the reaction MoO2(acac)2* → MoO(acac)2* + O* on Mo(110) precovered with 3.4 C2H5 per nm², 1.75 nm² cell, acac: acetylacetonate by harmonic transition-state theory on rev-vdW-DF2 (remark: this method missed its lab check on clean surfaces' barriers; may be too fast, as any rise to the separated fragments isn't counted) → log10 of the forward rate constant in s⁻¹ (200 °C) 5.7, log10 of the forward rate constant in s⁻¹ (300 °C) 6.9, log10 of the forward rate constant in s⁻¹ (400 °C) 7.8, log10 of the reaction probability per collision from the gas (300 °C, if the layer doesn't block it) 0.0
wurtzite AlN with Zn on 8.33% of the cation sites and Zr on 8.33% of the cation sites, stress-free, one quasi-random Al40Zn4Zr4N48 cell, uniform polarization reversal through the layered hexagonal structure by HSE06 on r2SCAN+rVV10 geometries → calculated band gap (at the transition state) 3.2 eV
H-covered Si(001)-2×1 with rebonded SB steps, reaction H* + H* → H2(g) (recombinative desorption) at two neighbouring rebonded atoms at a step's foot (Si-H and Ge-H), 4.73 nm² cell by r2SCAN+rVV10 → H-H distance at the transition state (a bond that the reaction forms) 0.79 Å, Si-H distance at the transition state (a bond that the reaction breaks) 2.34 Å, Ge-H distance at the transition state (a bond that the reaction breaks) 2.37 Å, lower bound on the transition state's imaginary frequency 226 cm-1
SiF4 adsorbed on fluorinated wurtzite ZnO(10-10), with 11.9 F per nm², coverage 0.75 per nm², intact by HSE06-D3//r2SCAN+rVV10 (remark: not checked against measurements; distant slab atoms move, so it may depend on the cell's size; the surface is metastable, as it has a lower form; a bond of the surface opens) → adsorption energy (negative if bound) -0.37 eV
sellaite (MgF2), F-site C (C_F) by r2SCAN with HSE06 band edges (remark: an unsure finite-size correction; the host's gap may be too narrow) → transition level above valence band (+3/+2) 3.01 eV, transition level below conduction band (+3/+2) 6.45 eV
reaction Ti(N(CH3)2)(Cp)* → Ti(N(CH3)2)* + (Cp)* on N/Ti-terminated TiN(100) by optB88-vdW//rev-vdW-DF2 (remark: the same calculation in rev-vdW-DF2 missed its lab check) → activation barrier from the adsorbed reactant 2.54 eV
GaN (space group P6_3mc) doped with 9.2×10²⁰ cm⁻³ of O replacing 2.08% of the N atoms, periodic array of neutral dopants, at the undoped r2SCAN lattice, no spin-orbit coupling by LAK on r2SCAN geometries (remark: not checked against measurements) → shift of the valence band edge on doping (aligned at the host's cores) -0.045 eV, spectral weight kept by the valence band edge 97 %, share of the valence band edge on O 0.4 %, shift of the conduction band edge on doping (aligned at the host's cores) -0.145 eV, spectral weight kept by the conduction band edge 97 %, share of the conduction band edge on O 1.7 %
a-HfO2 (6.7 OH/nm²), reaction O-[C3H9Si]* + MoO2Cl2 → O-MoOCl2(O[C3H9Si])* at a full inhibitor layer of (dimethylamino)trimethylsilane (bound by SiMe3(NMe2) + H* → SiC3H9* + C2H7N; 2.5 per nm²), 1.19 nm² cell, gas at 10 Pa by transition-state theory on optB88-vdW//r2SCAN+rVV10 (remark: not checked against measurements; an unconfirmed saddle; one patch of a glass that a learned potential made; the product can fall back, so it assumes a further step that takes 1 s; with estimated vibrations) → log10 of the net rate per site in s⁻¹, ignoring competing reactions (250 °C) -4.7, log10 of the net rate per site in s⁻¹, ignoring competing reactions (400 °C) -6.6, log10 of the net rate per site in s⁻¹, ignoring competing reactions (550 °C) -7.9